First-principles data

crystal, system, theory, remark, result
am-HfO₂ with a surface OH concentration of 6.7 per nm², "O atom (bonded to C and Si, and to Hf of the surface) of intact adsorbed SiMe3(OEt), coverage 0.84 × 10¹⁴ cm⁻²", PBEsol ΔSCF on r2SCAN+rVV10 geometries, "not checked against measurements; one small patch, and a learned potential made the glass", core-level O 1s binding-energy shift (relative to O bonded to C and Si in gaseous SiMe3(OEt)) -0.32 eV
ligand-exchange equilibrium [ReO₃(OH)(H₂O)] + H₂O₂ ⇌ [ReO₂(O₂)(OH)(H₂O)] + H₂O in water, "ligand, in any protonation state: peroxide", PBE0-D3(BJ)/SMD//B3LYP-D4 with 12 explicit outer waters, "not checked against measurements, and ωB97M-V/SMD's mean absolute error on binding constants is 1.8 log units; a species may have a lower form; a species often fell apart among outer waters", decimal logarithm of the equilibrium constant K at 25 °C -2.0
bare monoclinic ZrO2(-111), "ordered monolayer of the phosphonic acid C18H39O3P (R-PO(OH)2 → RPO3H* + H*, R = octadecyl, H* on a surface anion), 4.51 molecules per nm², 2 per cell", r2SCAN+rVV10 on rev-vdW-DF2 geometries, "this kind of calculation missed its lab check; such changes were mostly too negative; a proton has passed between the heads, so the equation gives their average form", "work function shift ΔΦ on coating (vacuum-level step, excluding band bending) -0.99 eV"
"Si-terminated C11b-MoSi₂(001) surface, atomically flat and clean", "cut leaving the top layer 1.33 Å over a (Si) layer, smallest surface repeat unit", LAK + Boltzmann transport, the same calculation in r2SCAN missed its lab check on pure metals, "diffuse scattering fraction 1 - p (0 for specular scattering) 0.002; resistivity size-effect coefficient per surface, Δρ × t, thick-film limit 0.15 μΩ cm nm; 1 - p, unrelaxed (0 for a specular surface) 0.002; surface-scattering contribution to the resistivity–thickness product per surface, thick-film limit, for fully diffuse scattering (p = 0) 67.60 μΩ cm nm"